Calculated properties

LDA predicts that an Y_Ca center in ZnPd₃Ca₂ (space group R-3m) (substitution level 1/8) (remark: doubtful: it includes the strain energy of another functional's geometry) has a substitution energy of -0.2 eV.
r²SCAN+D3(BJ) predicts that a V_Zr⁰ center in ZrTeSe₄ (space group C2/m) (36-atom simulation cell) (remark: doubtful: the cell, or its vacuum, may be too small for this result) has a mean outward shift of the defect site's first shell of neighbours of 0.154 Å and a largest shift of a host atom of 0.937 Å.
MACE-MPA-0 (machine-learned potential) predicts that AgBSe₂ (space group I-42d) has a volume of 20 Å³/atom.
r²SCAN predicts that the Ag₈AuPt₂ (100) surface (space group C2/m) (t_film = 21.0 Å) has a surface energy of 1.6 J/m2.
r²SCAN predicts that an As_S center (next to 4 Zn) in Zn₂MgS₃ (space group P31m) (substitution level 1/18) has a lattice constant a of 6.709 Å, a lattice constant c of 6.384 Å, a mean distance from the doped site to its 4 nearest neighbours of 2.428 Å and a change in volume per atom of 0.879 %.
PBEsol predicts that the (0001) surface of Au2CuZn4 (space group R-3m) (6.8 Å film) (remark: doubtful) has a density of states within about 0.2 eV of the Fermi level of 0.285 states/eV per atom.
LDA gives the baryte-type MnCsO₄ (001) surface (t_film = 4.0 Å) a calculated smallest direct gap of 2.417 eV.
r²SCAN+D3(BJ) gives a 2D sheet of SiBiTe₃ (space group P-31m) (thickness 1 layer) an ionization energy of 5.5 eV.
r²SCAN+D3(BJ) gives a C_Se center (site 2 of 3) in CdCu₂SiSe₄ (space group Pmn2₁) (substitution level 1/16) (remark: doubtful: it includes the strain energy of another functional's geometry) a substitution energy of 3.5 eV.
SOGGA predicts that the InTi₂Hf₃ (010) surface (space group Cmmm) (t_film = 6.6 Å) (remark: doubtful: it includes the strain energy of another functional's geometry) has a surface energy of 2.3 J/m2.
r²SCAN+SOC gives a N_B center in ZnPt₉La₃B₂ (space group P-3m1) (substitution level 1/4) a density of states within about 0.4 eV of the Fermi level of 0.247 states/eV per atom.
MS2 gives Cu₂SiSe₂S (space group Cmc2₁) (remark: doubtful: it includes the strain energy of another functional's geometry) an energy of formation of -0.3 eV/atom.
PBEsol+DMFT predicts that a Sr_Y center in C15 Co₂Y (6.25% Sr doping) has a largest lasting moment of a d shell in the paramagnet of 0.371 μB and a largest instantaneous moment of a d shell of 1.491 μB.
sX-LDA gives Cu4AlGa3Se2Te6 (space group P1) a calculated band gap of 0.6 eV.
BEEF-vdW predicts that a V_Bi⁰ center in BiInTi₆ (space group Pm-3) (32-atom simulation cell) has a density of states within about 0.4 eV of the Fermi level of 1.609 states/eV per atom.
r²SCAN predicts that Pb substituting for Ge in K3GeSe3 (space group C2/m) (1 in 4) has a substitution energy of 0.8 eV.
vdW-DF2 gives a Ge_Ni⁰ center in RuNiLaGe₂ (space group I-4m2) (relative to the pure elements, supercell of 25 atoms) (remark: doubtful: it includes the strain energy of another functional's geometry) a defect formation energy of 2.4 eV.
r²SCAN predicts that a V_Ca⁰ center in Pd₂CaP₂ (space group P2/m) (relative to the pure elements, supercell of 30 atoms) has a defect formation energy of 3.2 eV.
r²SCAN gives a neutral Al-on-Ga antisite in GaAlN2 (space group P4/nmm) (32-atom cell) a calculated widest gap near the Fermi level of 2.730 eV and a calculated gap between filled and empty levels of 2.730 eV.
PBEsol predicts that a V_Bi⁰ center in BiMnNa (space group P4/nmm) (24-atom simulation cell) (remark: doubtful: the moment doesn't fit the electron count, so bands are partly filled on this k-mesh) has a net spin moment of the cell of 0.556 μB and a largest spin moment on one atom of 3.866 μB.
PBEsol predicts that a neutral In-on-Cu antisite in AuCuIn2Sn4 (space group P3m1) (32-atom cell) has a mean outward shift of the defect site's first shell of neighbours of 0.256 Å.
BLYP+D3 predicts that I substituting for Te in RbAuTe (space group P63/mmc) (1 in 8) (remark: doubtful: it includes the strain energy of another functional's geometry) has a substitution energy of -0.7 eV.
PBEsol predicts that a (110) film of TiMnRhGe (about 13 Å thick, with Pb for the outermost Ge) has a work function of 4.1 eV.
SevenNet-0 (machine-learned potential) predicts that IrCuLaGe₂ (space group I-4m2) has an energy of formation of -0.6 eV/atom.